diamond cubic silicon, (Ge(Si) + C(i)) complex, M_tot = 1 μ_B at q = +1, M_tot = 0 μ_B at q = 0 / HISS (remark: such barriers missed their lab check, and real ones can be far lower) / classical barrier to electron trapping by the defect in charge state +1, from configuration-coordinate curves 1.08 eV / Marcus electron-capture barrier, q = +1 1.08 eV / classical hole-capture energy barrier from the crossing of the configuration-coordinate curves, initial charge 0 0.33 eV / Marcus activation energy for hole capture by the defect in charge state 0 0.25 eV
ordered Hf0.5Zr0.5O2 [Pc, #7], Ti(Hf) defect, M_tot = 1 μ_B at q = +1, M_tot = 0 μ_B at q = 0 / HSE06 hybrid DFT (remark: the same atoms are lower as another defect; the host also self-traps holes; from an extrapolated curve; such barriers missed their lab check, and real ones can be far lower) / classical hole-capture energy barrier from the crossing of the configuration-coordinate curves, initial charge 0 0.09 eV / Marcus activation energy for hole capture by the defect in charge state 0 0.11 eV